First-principles data

L12 ScPd3 (#221) was studied in DFT (r2SCAN), where its superconducting temperature at other mu star (0.10) equals 0.00 K and its superconducting temperature at other mu star (0.16) equals 0.00 K. Within DFT (r2SCAN), HfNi4As2 (#136) is found to have a superconducting temperature at other mu star (0.10) of 1.2 K and a superconducting temperature at other mu star (0.16) of 0.25 K. ScNi4Cd (#216) was studied in DFT (r2SCAN), where its superconducting temperature at other mu star (0.10) equals 0.00 K and its superconducting temperature at other mu star (0.16) equals 0.00 K. Within DFT (r2SCAN), Sc2In2N (#166) is found to have a superconducting temperature at other mu star (0.10) of 1.5 K and a superconducting temperature at other mu star (0.16) of 0.37 K. Within DFT (r2SCAN), SrPt3P (#129) is found to have a superconducting temperature at other mu star (0.10) of 12 K and a superconducting temperature at other mu star (0.16) of 10 K. MgRuSn4 (#140) was studied in DFT (r2SCAN), where its superconducting temperature at other mu star (0.10) equals 0.00 K and its superconducting temperature at other mu star (0.16) equals 0.00 K. Within PBEsol+SOC, Bi2AsTe (#166) is found to have a superconducting temperature at other mu star (0.10) of 4.9 K and a superconducting temperature at other mu star (0.16) of 3.0 K. Zr3As (#86) was studied in DFT (PBEsol), where its superconducting temperature at other mu star (0.10) equals 1.7 K and its superconducting temperature at other mu star (0.16) equals 0.44 K. YPdAuSi2 (#119) was studied in PBEsol+SOC, where its superconducting temperature at other mu star (0.10) equals 0.13 K and its superconducting temperature at other mu star (0.16) equals 0.00 K. LaIrP (#109) was studied in PBEsol+SOC, where its superconducting temperature at other mu star (0.10) equals 8.5 K and its superconducting temperature at other mu star (0.16) equals 5.4 K. Within DFT (r2SCAN), Y3Ru2Ge3 (Cmcm) is found to have a superconducting temperature at other mu star (0.10) of 0.38 K and a superconducting temperature at other mu star (0.16) of 0.00 K. Within PBEsol+SOC, Mg2Rh4GaSn (#123) is found to have a superconducting temperature at other mu star (0.10) of 0.00 K and a superconducting temperature at other mu star (0.16) of 0.00 K.